Crystal & Space group & Case & Functional & Remark & Result \\
\hline
YbCuSi & P63/mmc & (0001) surface, ending in CuSi over Yb and, on the other side, ending in Yb over CuSi & r2SCAN meta-GGA & - & mean surface energy γ 1.52 J m-2; half the trace of the mean surface stress tensor (tensile positive) -0.5 N/m \\
Cd4Te3Se & R3m & Se on Cd's site, site 3a at 0 0 0.74 & DD-RSH-CAM & further charges may be stable & (+/2+) level relative to the valence band maximum 0.12 eV; (+/2+) level's depth below the conduction band minimum 1.46 eV; (0/+) level relative to the valence band maximum 0.31 eV; donor ionization energy (0/+) 1.26 eV \\
Cu2InGaTe2Se2 & C2, no. 5 & - & r2SCAN+rVV10 with HSE06 band edges & - & p-type doping limit above the VBM -0.29 eV; n-type pinning energy below the conduction band minimum 0.35 eV \\
Cu3FeS4 & I-42m & (001) surface, ending in half a plane of Cu over 2 S & r2SCAN meta-GGA & - & isotropic surface stress f (tensile positive) -0.5 N/m \\
Ag2ScInO4 & P-3m1, no. 164 & Va_Sc & r2SCAN with HSE06 band edges & further charges may be stable & (-/+) level relative to the valence band maximum 0.23 eV; (-/+) level's depth below the conduction band minimum 1.95 eV; (3-/2-) level relative to the valence band maximum 1.32 eV; (3-/2-) level's depth below the conduction band minimum 0.85 eV \\
U4Tc7Ge6 (110) surface & Im-3m, no. 229 & outermost layer 2 Tc, subsurface 2 Ge and, on the other side, outermost layer U2TcGe2, subsurface 2 Tc & r2SCAN meta-GGA & - & mean surface energy γ 1.96 J m-2; half the trace of the mean surface stress tensor (tensile positive) 1.6 N/m \\
Pr5Sn3 & P63/mcm & (10-11) surface, ending in half a plane of Pr over Sn, Pr, PrSn, Pr, Sn and 2 Pr & r2SCAN meta-GGA & - & isotropic surface stress f (tensile positive) 0.8 N/m \\
CeB2C (10-11) surface & R-3m, no. 166 & outermost layer half a layer of B2C, subsurface Ce & r2SCAN meta-GGA & - & isotropic surface stress f (tensile positive) 0.3 N/m \\
DyCoC (101) surface & P4_2/mmc, no. 131 & outermost layer half a layer of Co, subsurface Dy & r2SCAN meta-GGA & - & E_surf 1.88 J m-2 \\
cadmium telluride & - & P_Te-P_Te pair & HSE06 hybrid DFT & the host may rearrange around P_Te–P_Te(0); a lower state of P_Te–P_Te(+1) may be missing & metastable (0/+) level relative to the valence band maximum 0.68 eV; metastable donor ionization energy (0/+) 0.83 eV \\
CaLa2Se4 (001) surface & I-42d, no. 122 & outermost layer half a layer of Ca, subsurface 2 Se, from the bulk band edges & HSE06 hybrid DFT & - & E_vac − E_CBM 2.48 eV \\
Cs2Li3I5 (001) surface & C2/m, no. 12 & outermost layer half a layer of I, subsurface I and Li, from the bulk band edges & HSE06 hybrid DFT & - & ionization potential 7.39 eV \\